Within DFT (r2SCAN), copper indium sulfide (CuIn2S4) (space group #82) (remark: elastically unstable) is found to have a density of 4.27 g/cm³. Zr8ON2 (space group #12) was studied in DFT (r2SCAN), where its density equals 6.66 g/cm³. barium arsenide (Ba2As) (space group #64) was studied in r2SCAN+rVV10 (remark: elastically unstable), where its density equals 3.78 g/cm³. CaAu2Zn2 intermetallic (space group #129) was studied in DFT (r2SCAN), where its density equals 9.38 g/cm³. Within DFT (r2SCAN), scandium cobalt telluride (Sc6CoTe2) (space group #189) is found to have a density of 4.96 g/cm³. cobalt vanadium sulfide (CoV3S6) (space group #182) was studied in DFT (r2SCAN), where its density equals 4.28 g/cm³. Within DFT (r2SCAN), barium gold gallium germanide (Ba2AuGa4Ge3) (space group #115) is found to have a density of 7.02 g/cm³. barium platinum arsenide (BaPt3As3) (space group #223) was studied in DFT (r2SCAN), where its density equals 9.63 g/cm³.